Within r2SCAN, H interstitial in amorphous In-Ga-Zn-O (In:Ga:Zn = 5:1:6) (162-atom supercell, sample 1) (remark: a learned potential made the glass; not checked against measurements; the RPA puts such levels lower in energy) is found to have a +1/-1 charge-state transition level measured downward from the CBM (each charge at its preferred site, non-hydride configurations excluded at -1) of -1.26 eV.